Simulation summary

Task: estimate the r2SCAN on r2SCAN+rVV10 geometries result for a Hf atom (bonded to 12 C) of intact adsorbed HfCp2Me2 on hydroxylated monoclinic HfO$_2$(-111) surface (2.3 terminal OH/nm², 2.3 bridging OH/nm²) (coverage 0.76 × 10¹⁴ cm⁻²).
Answer: ground-state partial charge on Hf from Bader analysis 2.11 e, q$_{Bader}$(Hf) with the core hole (hole charge included) 1.97 e and Bader electron gain ΔN of the adsorbate in response to core ionization (overestimates the transferred charge) 0.12